Calculated properties

Within SevenNet-l3i5 (machine-learned potential), WTeMo2O12 (P4, tetragonal) (remark: doubtful: the cell and its end members may not have kept one structure) is found to have an energy relative to the composition-weighted average of WMoO6 and TeMoO6 in their P4cc forms of 0.611 meV atom⁻¹.